Calculations on Zr₃Ga₅ [Cmcm, orthorhombic] with HISS yield a calculated bandgap energy of 0.00 eV. With PET-OMat-S (machine-learned potential), we obtain for TaNbGe₄(100) [C2/m, monoclinic] (8.5 Å thick film) a surface energy per unit area of 1.24 J/m2. With r²SCAN, we obtain for ZrCo₂As₂(100) [P4/nmm, tetragonal] (5.9 Å thick film) a DOS within ~0.2 eV of EF of 0.606 states/eV per atom, a near-EF spin polarization of -26.76 % and a maximum local spin moment of 1.201 μB. Calculations on Y3NiIn5 [P-62m] with GGA-PBEsol yield a calculated bandgap energy of 0.00 eV. With r²SCAN, we obtain for a neutral oxygen vacancy (V_O) (site 6 of 8) in Ag₂Te₃Mo₃O₁₆ [C2, monoclinic] (supercell size: 24 atoms) a mean outward relaxation of the nearest neighbours around the defect of 0.328 Å and a maximum change in position of a host atom of 1.012 Å. Calculations on hP12-WB2 [P63/mmc] with HSE yield a DOS within ~0.4 eV of EF of 0.214 states/eV per atom. Calculations on CaAu₂Al(100) [Pnma, orthorhombic] (7.5 Å thick film) with LDA yield a DOS within ~0.2 eV of EF of 0.497 states/eV per atom. With HSE, we obtain for the (110) surface of Sc3TiIr4 [P4/mmm] (10.9 Å film) an electron work function of 4.19 eV.